Task: estimate the DFT (r2SCAN) result for ordered Zr0.2Ti0.8Mn in P4/mmm, no. 123.
Answer: perceptual lightness L* 72, colour parameter a* 2, b* (CIELAB color) -1 and C* (CIELAB color) 2

Task: estimate the DFT (r2SCAN) result for AuCaGaMg in Amm2, no. 38.
Answer: perceptual lightness L* 79, colour parameter a* 0.00, b* (CIELAB color) -6 and C* (CIELAB color) 6

Q: What does DFT (r2SCAN) give for AgCu3Ga4Sr2 in P-4m2, no. 115?
A: The perceptual lightness L* is 89, the colour parameter a* is -1, the b* (CIELAB color) is 6 and the C* (CIELAB color) is 6.

Q: What does DFT (r2SCAN) give for Pt3Si4TiY2 in P-4m2, no. 115?
A: The perceptual lightness L* is 76, the colour parameter a* is 1, the b* (CIELAB color) is 4 and the C* (CIELAB color) is 4.

Task: estimate the DFT (r2SCAN) result for CuGaGe2La in I-4m2, no. 119.
Answer: perceptual lightness L* 79, colour parameter a* 2, b* (CIELAB color) -1 and C* (CIELAB color) 2

Q: What does DFT (r2SCAN) give for Pd2SbY5 in I4/mcm, no. 140?
A: The perceptual lightness L* is 74, the colour parameter a* is 2, the b* (CIELAB color) is 17 and the C* (CIELAB color) is 17.

Task: estimate the DFT (r2SCAN) result for Hf3IrCu2Al3 in P-62m.
Answer: perceptual lightness L* 76, colour parameter a* -1, b* (CIELAB color) 6 and C* (CIELAB color) 6

Q: What does DFT (r2SCAN) give for Sc2Zn2In in Cmmm?
A: The perceptual lightness L* is 74, the colour parameter a* is 2, the b* (CIELAB color) is 4 and the C* (CIELAB color) is 5.

Task: estimate the DFT (r2SCAN) result for AuLa2Pt in P21/m, no. 11.
Answer: perceptual lightness L* 73, colour parameter a* 8, b* (CIELAB color) 13 and C* (CIELAB color) 15

Q: What does DFT (r2SCAN) give for B4NdOs4 in P42/n, no. 86?
A: The perceptual lightness L* is 75, the colour parameter a* is 0.00, the b* (CIELAB color) is 1 and the C* (CIELAB color) is 1.

Task: estimate the r²SCAN+rVV10 result for CuPt-ordered In0.5Ga0.5Sb.
Answer: perceptual lightness L* 70, colour parameter a* 3, b* (CIELAB color) 0.00 and C* (CIELAB color) 3

Q: What does DFT (r2SCAN) give for Ga2Ni4Ti3 in P-3m1, no. 164?
A: The perceptual lightness L* is 76, the colour parameter a* is -4, the b* (CIELAB color) is -3 and the C* (CIELAB color) is 5.

Q: What does DFT (r2SCAN) give for AgCSc2Y in P4/mmm, no. 123?
A: The perceptual lightness L* is 72, the colour parameter a* is 1, the b* (CIELAB color) is -3 and the C* (CIELAB color) is 3.

Task: estimate the DFT (r2SCAN) result for Au5CaPd6 in Immm, no. 71.
Answer: perceptual lightness L* 79, colour parameter a* 1, b* (CIELAB color) 2 and C* (CIELAB color) 2

Task: estimate the DFT (r2SCAN) result for Mg2N6Nb3Ta in C2/m, no. 12.
Answer: perceptual lightness L* 79, colour parameter a* -1, b* (CIELAB color) 3 and C* (CIELAB color) 3

Q: What does DFT (r2SCAN) give for CuGaMnNi in F-43m, no. 216?
A: The perceptual lightness L* is 74, the colour parameter a* is 5, the b* (CIELAB color) is 5 and the C* (CIELAB color) is 7.

Task: estimate the DFT (r2SCAN) result for In2Rh2Sn in P4/mbm, no. 127.
Answer: perceptual lightness L* 77, colour parameter a* 2, b* (CIELAB color) 6 and C* (CIELAB color) 7

Task: estimate the DFT (r2SCAN) result for CrTa2W in P4/mmm, no. 123.
Answer: perceptual lightness L* 76, colour parameter a* 1, b* (CIELAB color) -1 and C* (CIELAB color) 1

Task: estimate the DFT (r2SCAN) result for AuLa2Sn8 in P4/mmm, no. 123.
Answer: perceptual lightness L* 88, colour parameter a* 1, b* (CIELAB color) 5 and C* (CIELAB color) 5

Task: estimate the DFT (r2SCAN) result for Pd15Y4Zr in P4/mmm, no. 123.
Answer: perceptual lightness L* 78, colour parameter a* 0.00, b* (CIELAB color) -5 and C* (CIELAB color) 5

Task: estimate the DFT (r2SCAN) result for Nb3Ru2V in Cmmm, no. 65.
Answer: perceptual lightness L* 83, colour parameter a* -1, b* (CIELAB color) 4 and C* (CIELAB color) 4

Q: What does DFT (r2SCAN) give for Ba2NiZn6 in P-3m1, no. 164?
A: The perceptual lightness L* is 80, the colour parameter a* is 3, the b* (CIELAB color) is 1 and the C* (CIELAB color) is 3.

Q: What does DFT (r2SCAN) give for NiSbTe in P21/c, no. 14?
A: The perceptual lightness L* is 80, the colour parameter a* is -1, the b* (CIELAB color) is 0.00 and the C* (CIELAB color) is 1.

Task: estimate the r²SCAN+rVV10 result for AcHI in R-3m, no. 166.
Answer: perceptual lightness L* 68, colour parameter a* -9, b* (CIELAB color) 38 and C* (CIELAB color) 39